Simulation summary

At the HSE06 level, Sr3Au2Al7 (space group R-3m) shows a calculated electronic band gap of 0.0 eV.
At the HSE06 level, a substitutional Ni impurity at the Co site (site 2 of 3) in RhCo$_{7}$ (space group P$\bar{6}$m2) (substitution level 1/21) shows an electronic density of states near the Fermi level (within about 0.4 eV) of 0.278 states/eV per atom, a spin polarisation of the electronic states near the Fermi level of -31.15 %, a net spin magnetic moment per cell of 42.55 Bohr magnetons and a maximum spin magnetic moment on a single atom of 2.134 Bohr magnetons.
At the r2SCAN+rVV10 level, Pb substituting for Cu in CuHg2GaTe4 (space group I-42m) (1 in 4) (remark: doubtful) shows a substitution energy of 1.1 eV.
At the r2SCAN level, a substitutional Cu impurity at the Ni site (site 2 of 3) in MgHf$_{2}$Ni$_{9}$ (space group C2/m) (substitution level 1/27) (remark: doubtful) shows a net spin magnetic moment per cell of 3.651 Bohr magnetons.
According to r2SCAN, a substitutional Al impurity at the Ga site in chalcopyrite AgGaSe$_{2}$ (substitution level 1/10) has an a-axis length of 6.015 angstrom, a lattice constant c of 10.99 angstrom, a mean distance between the dopant and its 4 nearest neighbours of 2.400 angstrom and a per-atom volume change ΔV/V$_{0}$ of -0.107 %.
At the PBEsol+D3 level, LiCuAlGaSe$_{4}$ (space group I$\bar{4}$) shows a cell volume per atom of 22 A^3/atom.
According to r2SCAN, a neutral W vacancy (site 2 of 3) in W3Mo (space group C2/m) (32-atom cell, Mo-rich) (remark: doubtful) has a formation enthalpy of 3.5 eV.
At the PBEsol level, ScNi$_{2}$Sb (space group P6$_{3}$/mmc) (remark: doubtful: the average over energy may be far from the value at the Fermi level itself, and can even change the other way) shows an electronic density of states near the Fermi level (within about 0.2 eV) of 0.656 states/eV per atom.